1. bare β-Si3N4(0001), surface N atom (bonded to 2 Si, and to Si of the adsorbate; 0.2 Å below the adsorbate-free surface's top heavy atom) beside reacted SiH3(NiPr2) (split into C6H14NSi (on N and Si), H (on Si) and 2 × H (on N)), coverage 0.67 per nm²: r²SCAN+rVV10 (remark: the surface is metastable, as it has a lower form; other products may be lower) distance from N to its nearest bonded Si neighbour 1.74 angstrom, largest bond length d(N–Si) 1.75 angstrom, d(N–Si_ads) 1.78 angstrom